According to PBE, ordered Sn0.5Ge0.5O2 (No. 13) (ε_biax = +2% in the (001) plane, all other strains zero) has an average in-plane stress (σxx + σyy)/2 (tensile > 0) of 7.642 GPa.

At the PBE level, SrCuO2 (No. 63) (biaxially strained by -1% in the (001) plane) (remark: doubtful) shows an average in-plane stress (σxx + σyy)/2 (tensile > 0) of -1.861 GPa.

According to PBE, SiO2 (C2) (+1.5% biaxial strain in the (001) plane, other dimensions held) has an average in-plane stress (σxx + σyy)/2 (tensile > 0) of 2.148 GPa.

At the LDA level, CoAuCuIn (No. 216) (biaxially strained by -3.6% in the (110) plane) (remark: doubtful) shows an average in-plane stress (σxx + σyy)/2 (tensile > 0) of -12.92 GPa.

At the SCAN level, tetragonal PbTiO3 (No. 99) (biaxially strained by +1% in the (001) plane) (remark: doubtful: it relaxed to a cell whose proportions differ from the given one's by over 8%) shows an average in-plane stress (σxx + σyy)/2 (tensile > 0) of 0.405 GPa.

At the PBE level, ordered Hf0.375Ti0.625Si (No. 6) (ε_biax = +1.5% in the (001) plane, all other strains zero) shows an average in-plane stress (σxx + σyy)/2 (tensile > 0) of 4.904 GPa.

According to PBE, KScO2 (No. 166) (biaxially strained by +1.6% in the (0001) plane) has an average in-plane stress (σxx + σyy)/2 (tensile > 0) of 3.928 GPa.

At the PBE level, Au2Cu (No. 164) (ε_biax = +1.5% in the (0001) plane, all other strains zero) (remark: doubtful) shows an average in-plane stress (σxx + σyy)/2 (tensile > 0) of 4.063 GPa.

According to PBE, Ba2ZrPbO6 (P4/mmm) (-1.5% biaxial strain in the (001) plane) has an average in-plane stress (σxx + σyy)/2 (tensile > 0) of -4.432 GPa.

At the PBEsol level, CaCu5 (P6/mmm) (+1% biaxial strain in the (11-20) plane, other dimensions held) (remark: doubtful) shows an average in-plane stress (σxx + σyy)/2 (tensile > 0) of 2.452 GPa.

At the r²SCAN level, Ca4SnPbO8 (No. 10) (biaxially strained by -3% in the (100) plane) shows an average in-plane stress (σxx + σyy)/2 (tensile > 0) of -8.445 GPa.

According to PET-OMat-S (machine-learned potential), IrRhCu6 (No. 187) (biaxially strained by +0.8% in the (0001) plane) has an average in-plane stress (σxx + σyy)/2 (tensile > 0) of 2.562 GPa.

According to PBE, SrTiO3 (No. 160) (biaxially strained by +1.5% in the (11-20) plane) has an average in-plane stress (σxx + σyy)/2 (tensile > 0) of 3.670 GPa.

According to PBEsol, HfSiC2 (No. 160) (biaxially strained by +1.5% in the (0001) plane) has an average in-plane stress (σxx + σyy)/2 (tensile > 0) of 4.890 GPa.

At the PBE level, BaCu2O2 (No. 141) (biaxially strained by -4.5% in the (100) plane) (remark: doubtful) shows an average in-plane stress (σxx + σyy)/2 (tensile > 0) of -7.543 GPa.

At the PBE level, Hf2CSi (R-3m) (+2% biaxial strain in the (0001) plane) shows an average in-plane stress (σxx + σyy)/2 (tensile > 0) of 4.563 GPa.

According to PBEsol, ordered In0.625Sc0.375N (No. 35) (ε_biax = +1.5% in the (010) plane, all other strains zero) has an average in-plane stress (σxx + σyy)/2 (tensile > 0) of 4.499 GPa.

According to PBEsol, beta-Si3N4 (biaxially strained by +2% in the (0001) plane) has an average in-plane stress (σxx + σyy)/2 (tensile > 0) of 10.57 GPa.

According to PBEsol, HfWO5 (No. 8) (ε_biax = +1% in the (100) plane, all other strains zero) has an average in-plane stress (σxx + σyy)/2 (tensile > 0) of 3.680 GPa.

At the PBEsol level, CuZnCr4O8 (No. 119) (biaxially strained by +1.2% in the (100) plane) (remark: doubtful) shows an average in-plane stress (σxx + σyy)/2 (tensile > 0) of 3.280 GPa.

According to PBE, cubic perovskite SrNbO3 (Pm-3m) (-1.2% biaxial strain in the (001) plane) has an average in-plane stress (σxx + σyy)/2 (tensile > 0) of -4.568 GPa.

At the PBEsol level, CdSnO3 (No. 12) (ε_biax = -3.6% in the (001) plane, all other strains zero) shows an average in-plane stress (σxx + σyy)/2 (tensile > 0) of -10.14 GPa.

According to LDA, BaSrTi2O6 (No. 225) (biaxially strained by +1.5% in the (001) plane) has an average in-plane stress (σxx + σyy)/2 (tensile > 0) of 5.581 GPa.

At the PBEsol level, BaSr2Ti3O9 (No. 65) (ε_biax = +2% in the (001) plane, all other strains zero) shows an average in-plane stress (σxx + σyy)/2 (tensile > 0) of 7.878 GPa.

According to rev-vdW-DF2, ordered MoS0.25Te1.75 (No. 156) (ε_biax = +2.4% in the (0001) plane, all other strains zero) has an average in-plane stress (σxx + σyy)/2 (tensile > 0) of 3.639 GPa.

According to PBEsol, ordered Hf0.25Ti0.75O2 (No. 8) (biaxially strained by -3.6% in the (001) plane) has an average in-plane stress (σxx + σyy)/2 (tensile > 0) of -12.18 GPa.

According to PBE, InGa3AlSb5 (No. 44) (ε_biax = +2.4% in the (001) plane, all other strains zero) has an average in-plane stress (σxx + σyy)/2 (tensile > 0) of 2.103 GPa.

According to PBE, Au4Zn (No. 166) (ε_biax = +2.4% in the (0001) plane, all other strains zero) has an average in-plane stress (σxx + σyy)/2 (tensile > 0) of 5.627 GPa.

At the PBEsol level, SrCuSb (No. 194) (ε_biax = +3% in the (0001) plane, all other strains zero) (remark: doubtful) shows an average in-plane stress (σxx + σyy)/2 (tensile > 0) of 4.461 GPa.

At the PBEsol level, In6Sn (No. 12) (biaxially strained by +1.5% in the (001) plane) shows an average in-plane stress (σxx + σyy)/2 (tensile > 0) of 0.702 GPa.

At the PBE level, Ca2Cu6P5 (No. 139) (ε_biax = +2% in the (001) plane, all other strains zero) (remark: doubtful) shows an average in-plane stress (σxx + σyy)/2 (tensile > 0) of 3.913 GPa.

According to PBEsol, HfSiSe (No. 129) (ε_biax = +2% in the (001) plane, all other strains zero) has an average in-plane stress (σxx + σyy)/2 (tensile > 0) of 5.680 GPa.